1. Sm3AuO6 (P-1): r2SCAN (remark: 4f moments left out) net spin moment 0.0 Bohr magnetons per atom
2. VTe (P4/nmm): HSE06 calculated band gap 0.4 eV
3. lanthanum bismuth oxide La3BiO6 (Cmcm, orthorhombic): r2SCAN self-trapped hole (STH) binding energy 0.40 eV, STH level depth 1.58 eV
4. sodium nickel oxide Na2NiO3 (C2/m, monoclinic): r2SCAN net spin moment 0.0 Bohr magnetons per atom